DFT results

| Crystal | Space group | Method | Total energy with respect to the NaCl-type structure [meV atom⁻¹] |
|---|---|---|---|
| hexagonal GeTe | P63/mmc | rVV10 | 51.61 |
| h-BN-type MgO | - | RPBE | 52.75 |